First-principles data

Q: What does GGA-PBEsol give for (Sr, Zr) co-substituted perovskite CaTiO3 (6 Sr on Ca sites and 6 Zr on Ti sites per 8 formula units) (SQS, no configurational averaging, zero stress, space group: P1, pseudocubic axes: a ≤ b ≤ c) (remark: not checked against measurements; the perovskite cell's tilts and polarity may come from its cation order)?
A: The largest deviation of a cell angle from 90° is 0.2 degrees.